Formula, Space group, Case, Theory, Remark, Result, experiment
ordered Hf0.5Zr0.5, #187, (0001) in-plane biaxial strain of -1%, DFT-PBE, -, density of states within about 0.2 eV of the Fermi level 0.901 states/eV per atom; mean Fermi velocity 3.053 10⁵ m/s, -
ordered Mg0.5Zn0.5Se, #156, uniaxially strained by +1% along [1-100], PBEsol+U, -, theoretical band gap 1.61 eV, -
ScInGaAlO6, #146, (0001) in-plane biaxial strain of -3%, DFT-PBEsol, -, "mean in-plane stress, positive in tension -13.01 GPa", -
MgCd4Zn3O8, #6, uniaxially strained by -1.2% along [001], DFT (LDA), -, volume 13.3 Å³ per atom, -
Cs2SnGeI6, P4/m, -, DFT-PBE, -, lattice constant a 8.597 Å; lattice constant c 6.246 Å; density 4.383 g/cm³; mean distance to the nearest neighbour 3.243 Å, -
SnHfS2Se2, #156, -, optB88-vdW, -, volume 24.9 Å³ per atom, -
Se, P3121, -, PBE+D3(BJ), -, electron effective mass 0.10 electron masses, -
wurtzite ZnS, -, -, HSE06@PBE, -, theoretical band gap 3.46 eV, "band gap = 3.91 eV (2H, 2 K, gap at Gamma)"
Rb3Cl2Br, #187, -, PET-MAD-S 1.6 (machine-learned potential), -, shear modulus (Hill average) 2.88 GPa; Young's modulus (Hill average) 8.13 GPa; elastic constant C11 16.08 GPa; elastic constant C12 15.14 GPa; elastic constant C13 10.65 GPa; elastic constant C33 33.27 GPa, -
WS2, -, "isolated sheet, uniaxially strained in-plane by +1.6%, normal to a shortest lattice vector", GFN1-xTB (tight binding), without LO-TO splitting, highest zone-center phonon 446 cm⁻¹, -
MgGeN2, #156, -, DFT-PBEsol, -, shear modulus (Hill average) 71.83 GPa; Young's modulus (Hill average) 183.8 GPa; elastic constant C11 251.4 GPa; elastic constant C12 97.85 GPa; elastic constant C13 68.17 GPa, -
YScGaN3, #8, (001) in-plane biaxial strain of -3%, DFT-PBEsol, -, longest distance from Ga to its first shell of neighbours 2.311 Å; strain normal to the (001) plane 1.796 %, -